Calculated properties

1. Mn₂PdF₆ [No. 162]: r2SCAN+U calculated E_g (direct) 1.50 eV
2. SBr₂ (sulfur dibromide) [No. 122]: r2SCAN+D4 D_calc 3.42 g cm⁻³, formation energy with respect to competing phases 117 meV/atom